Ba3SeS2 (space group #71) was studied in r2SCAN+rVV10, where its electron density of states mass equals 1.0 m_e, its effective density of conduction states at 300 K equals 2.6e+19 per cm³, its distance to the next conduction band equals 0.44 eV, its hole mass equals 0.91 m_e, its hole density of states mass equals 2.1 m_e and its effective density of valence states at 300 K equals 7.8e+19 per cm³. Within DFT-r2SCAN, Hf2N2S (space group P-3m1) is found to have an electron density of states mass of 0.74 m_e, an effective density of conduction states at 300 K of 1.6e+19 per cm³, a distance to the next conduction band of 2.06 eV, a hole mass of 0.48 m_e, a hole density of states mass of 0.47 m_e and an effective density of valence states at 300 K of 8.1e+18 per cm³. Within DFT-r2SCAN, Bi2MgSnO6 (space group R3) is found to have an electron density of states mass of 1.6 m_e, an effective density of conduction states at 300 K of 5.3e+19 per cm³, a distance to the next conduction band of 1.02 eV, a hole mass of 3.3 m_e, a hole density of states mass of 8.6 m_e and an effective density of valence states at 300 K of 6.3e+20 per cm³. Within r2SCAN+rVV10, PtIr2(NH3)10Cl10 (space group #12) is found to have an electron density of states mass of 1.4 m_e, an effective density of conduction states at 300 K of 4.2e+19 per cm³, a distance to the next conduction band of 0.46 eV, a hole mass of 11 m_e, a hole density of states mass of 9.4 m_e and an effective density of valence states at 300 K of 7.3e+20 per cm³.